Calculated properties

Within r2SCAN with spin–orbit coupling, orthorhombic Cs4SeF2 in Cmcm is found to have a valence spin splitting of 0.00 meV, a valence spin splitting coefficient α of 0.00 eV Å, a conduction spin splitting of 0.00 meV and a conduction spin splitting coefficient α of 0.00 eV Å. trigonal Rb2Cd2Si2O7 in P-31m was studied in r2SCAN with spin–orbit coupling, where its valence spin splitting equals 0.00 meV, its valence spin splitting coefficient α equals 0.00 eV Å, its conduction spin splitting equals 0.00 meV and its conduction spin splitting coefficient α equals 0.00 eV Å. tetragonal LaAuO in P4/nmm was studied in r2SCAN with spin–orbit coupling, where its valence spin splitting equals 0.00 meV, its valence spin splitting coefficient α equals 0.00 eV Å, its conduction spin splitting equals 0.00 meV and its conduction spin splitting coefficient α equals 0.00 eV Å. Within r2SCAN with spin–orbit coupling, triclinic BaZn2(BO3)2 in P-1 is found to have a valence spin splitting of 0.00 meV, a valence spin splitting coefficient α of 0.00 eV Å, a conduction spin splitting of 0.00 meV and a conduction spin splitting coefficient α of 0.00 eV Å.